First-principles data

Compound; Symmetry; Case; Method; Remark; Result
Cu-for-In substitution with H introduced near the bixbyite In2O3(001)/amorphous Al2O3 heterointerface; -; located in bixbyite-type In2O3 at a distance of 3.7 Å from interface 1; DFT-HSE06; "one site in one model; one charge is only metastable; this method missed its lab check"; transition level above valence band of bixbyite In2O3 (0/-1) 3.47 eV
*ZnF2 → *ZnF + *F over Ru(0001); -; -; rev-vdW-DF2; this method puts whole depositions too far uphill; reaction energy (each species adsorbed separately) -0.03 eV
substrate-free ZrO2 film with a thickness of 6 cation layers, cut parallel to the (001) plane of the polar Pca21 crystal; -; polar axis: c, cell area: 27 Å², H2O uptake: 2 per face per cell, face labels: as-cut polarization; HSE06 on r²SCAN+rVV10 geometries; "not checked against measurements; the film left that phase as it relaxed, and what it became depends on the search; sensitive to the arrangement of H"; vacuum level at the polarization's positive face minus that at its negative face -0.35 eV
*SiH2F2 → *SiHF2 + *H over Rh(211); -; -; optB88-vdW//rev-vdW-DF2; "the same calculation in rev-vdW-DF2 missed its lab check; it probably has a faster way to split; no saddle, as the path falls straight to the products; a reactant or product has no intact minimum; further bonds break past the saddle"; energy of the proposed path's top relative to the gas-phase reactant -2.32 eV
aqueous cleavage of the Si-H bond of Si(OSiH3)(SiH3)(OH)-H (a cluster model of silicon with oxygen) by OH⁻; -; explicit solvation by 3 further H2O, 1 mol dm⁻³ etchant, associative mechanism as an alternative to the lowest route found; LC-ωPBE-D3(BJ)/SMD//B3LYP-D4; this method missed its lab check; Gibbs energy barrier at 25 °C (largest rise from the reactants or any minimum reached first) 45.6 kJ/mol
shorted metal-ferroelectric-metal structure of Pca2_1 Hf0.5Zr0.5O2(111) with Ru(0001) as top and bottom electrodes; -; 6 cation planes thick, ordered alloy, hcp Ru strained to fit the film, abrupt single-domain model, polarization counted from cubic fluorite, with 1/2 N added for each outermost cation at its top interface, at the top electrode; r²SCAN+rVV10; "this method missed its lab check; includes any change in the interface's bonding"; "change in the electron barrier on polarization switching (pointing away from the electrode minus toward it) -0.05 eV; change in the electron barrier on polarization switching (pointing away from the electrode minus toward it, scaled to a thick film) -0.04 eV; effective screening length -0.006 Å"
adsorbed HF on CH3-terminated amorphous SiO2, with 4.1 CH3 per nm² bonded to surface Si; -; not dissociated, surface concentration 0.69E14 cm-2; r²SCAN+rVV10; one small patch, and a learned potential made the glass; "net Bader charge on the adsorbate -0.04 e; vacuum level shift on adsorption 0.10 eV"
Sr in place of Hf at the 180° domain wall on (010) in polar orthorhombic (Pca21) Hf0.5Zr0.5O2; -; with the tetragonal pattern reversed and the polar layers in register, which is locally Pbca, cations ordered in planes that alternate along c, charge -2, defect at (0, 0, 0) of the non-polar parent's cell, one defect per 53 Å² of wall; PBEsol on r²SCAN+rVV10 geometries; "not checked against measurements; uncorrected for its images' field, which can attract the wall"; "binding energy to the wall (positive if they attract) 0.097 eV; size of its energy difference between the two domains 0.000 eV"
Si(100)-(2×1), with one H on each dimer atom; -; ordered monolayer of the alkene C10H20 (Si-H* + R-CH=CH2 → Si-CH2CH2R*, R = octyl), 3.38 molecules per nm², 2 per cell; r²SCAN+rVV10 on rev-vdW-DF2 geometries; not checked against measurements; reaction energy per molecule (from the uncoated surface and the gas, negative if favourable) -2.13 eV
aqueous dissociation ([Ga(C4H5O6)(H2O)5]^2+ = [Ga(C4H4O6)(H2O)4]^+ + H2O + H^+); -; ligand, in any protonation state: L-tartrate; r²SCAN-D4/SMD//B3LYP-D4 with no outer waters and a literature proton hydration energy; "the same calculation in ωB97M-V/SMD missed its lab check; the method's mean absolute error on like measurements is 4.0 log units"; pKa at 25 °C -4.8
InMe3 adsorbed on bare α-Al2O3(0001); -; not dissociated, surface concentration 0.73E14 cm-2; RPA+rSE@PBEsol//r²SCAN+rVV10; "not checked against measurements; at best metastable, as a reacted form is lower in r2SCAN+rVV10"; adsorption energy (negative if bound) -0.98 eV
the second transition state in the aqueous cleavage of the Si-C bond of Si(OH)3-CH2SiH3 (a cluster model of SiC or SiCO) by HF2⁻; -; "4 further explicit waters, etchant at 1 mol/L, associative path; at this point: Si-C breaks and 3 H transfers"; ωB97M-V/SMD//B3LYP-D4; -; "Si-C Wiberg bond order (bond to the leaving group) 0.14; intrinsic atomic orbital charge on the central Si 1.96 e; intrinsic atomic orbital charge on the leaving C -1.23 e"
wurtzite Al0.75Sc0.25N with Y on 16.7% of the cation sites; -; (0001) film at +3% biaxial strain, one quasi-random Al28Sc12Y8N48 cell, single domain; DFT-PBEsol; not checked against measurements; "elastic constant C11 237 GPa; elastic constant C12 130 GPa; elastic constant C13 124 GPa; elastic constant C33 125 GPa; elastic constant C44 108 GPa"
amorphous Si3N4 with 4.3 NH2 and 4.3 NH per 100 Å² of surface; -; "reaction [C6H4N3]* + Hf(NMe2)4 → NMe2* + [C6H4N3]Hf(NMe2)3 (Hf(NMe2)4 = tetrakis(dimethylamido)hafnium) at a full inhibitor layer of benzotriazole (bound by benzotriazole + NH2* → C6H4N3* + NH3; 3.4 per nm²), less one molecule per cell,, slab cell with a surface area of 1.16 nm²"; r²SCAN+rVV10; "not checked against measurements; its edge-sharing tetrahedra may be unusually reactive; one patch of a glass that a learned potential made; the slab has a lower form"; "reaction energy (from the separated reactants to the adsorbed products) -1.65 eV; reaction energy (from the separated reactants to the separated products) -0.76 eV"
c-BN; -; nearest-neighbor H_i–C_B pair, defect charge +1, point group C3v; DFT-r2SCAN; -; "bond length H-N (at the defect, 96-site cell, one k-point) 1.044 Å; distance H···N (to the nearest acceptor that the defect's H faces, 96-site cell, one k-point) 2.031 Å; bond length C-H (at the defect, 96-site cell, one k-point) 1.249 Å; net spin moment 1 μB"
GaAs; F-43m; Zr on Ga's site at the coherent twin boundary on (111), a rotation twin, charge +1, relative to its site in the bulk on the polar fault's lower-energy side; PBEsol on rescaled r²SCAN geometries (VASP); "not checked against measurements; uncertain by about 0.005 eV from the potential step across the fault"; "site energy (1.2 Å from the fault's middle towards the anion face, in hexagonal stacking) -0.098 eV; site energy (2.0 Å from the fault's middle towards the cation face, in cubic stacking) -0.088 eV"
Ta on W's site beside an adatom of H in free-standing monolayer 2H-WSe2; -; -; rev-vdW-DF2; "the same atoms are lower as another defect; not checked against measurements"; binding energy (positive if they attract) (between neutral defects) 1.33 eV
amorphous In-Ga-Zn-O (In:Ga:Zn = 2:1:1); -; Ga atom (bonded to 5 O at 1.80 to 2.14 Å), sample 2, generated by quenching, no defect introduced; r²SCAN with semicore states; "such values missed their lab check; a learned potential made the glass"; quadrupole coupling C_Q of ⁷¹Ga 17.2 MHz
amorphous In-Ga-Zn oxide (In:Ga:Zn = 2:1:2); -; "O atom (neighbours Zn at 1.99 Å (which has 4 O), In at 2.10 Å (5 O), In at 2.17 Å (6 O), In at 2.18 Å (5 O); 2.84 Å from the defect) at an O vacancy (charge +1; the missing O was bonded to 2 In and 1 Zn; nearest metals In at 2.0 Å, In at 2.1 Å, Zn at 2.3 Å, Zn at 2.9 Å and Ga at 3.6 Å)"; HSE06 on r²SCAN geometries; "a learned potential made the glass; it may ionize in a larger cell; this form is never the stable one in HSE06"; "net s spin on the atom (in its PAW sphere) 0.008 electrons; net p spin on the atom (in its PAW sphere) 0.035 electrons"
potassium–gold neutral-atom pair in isolation; -; lowest electronic state found, relative to the separated-atom limit; scalar-relativistic PBE0; not checked against measurements; "interaction energy (1.3 Å apart) 42.49 eV; interaction energy (1.4 Å apart) 27.72 eV; interaction energy (1.5 Å apart) 17.98 eV; interaction energy (1.6 Å apart) 11.52 eV; interaction energy (1.8 Å apart) 4.265 eV; interaction energy (2 Å apart) 0.799 eV"
zinc-blende InAs; F-43m; B on As's site, charge -2, no free-carrier scattering, 1e20 defects/cm³; HSE06 (partly with r²SCAN force constants) + T-matrix and Boltzmann transport; "the same calculation in r2SCAN missed its lab check on dopants that give free carriers; the defect's scattering is probably a little low"; "lattice thermal conductivity at 200 K 30.8 W/(m K); lattice thermal conductivity at 400 K 15.5 W/(m K); lattice thermal conductivity at 600 K 9.98 W/(m K)"
amorphous indium gallium oxide with an atomic In:Ga ratio of 3:1; -; "In atom (bonded to 5 O; 3.53 Å from the defect) at an O vacancy (charge +2; the missing O was bonded to 3 In and 1 Ga; nearest metals In at 2.2 Å, Ga at 2.3 Å, In at 2.3 Å, In at 2.8 Å and Ga at 3.1 Å)"; HSE06 on r²SCAN geometries; "such values missed their lab check, which had only other elements; a learned potential made the glass"; quadrupole coupling C_Q of ¹¹⁵In -360 MHz
bare W(110) surface; -; "reaction Ru(dmpd)2 → C14H21Ru* + H* (by C-H scission; Ru(dmpd)2 = bis(2,4-dimethylpentadienyl)ruthenium), slab cell with a surface area of 1.13 nm²"; optB88-vdW//r²SCAN+rVV10; "r2SCAN+rVV10 missed its lab check on barriers; crowded by its periodic images; the adsorbed molecule has a nearly broken bond"; activation barrier (from the adsorbed state) 0.50 eV
otherwise clean 2×1-reconstructed Ge(001) under an in-plane strain of +1.5%; -; reaction Cl* + H* → HCl(g) (recombinative desorption) at the two atoms of one dimer (Ge-Cl and Ge-H), lateral cell area of 2.64 nm²; r²SCAN+rVV10; this method missed its lab check on barriers; "activation barrier 1.64 eV; reverse barrier (from the adsorbed products) 0.00 eV; overall barrier (largest rise from any state to a later one, desorption included) 1.97 eV"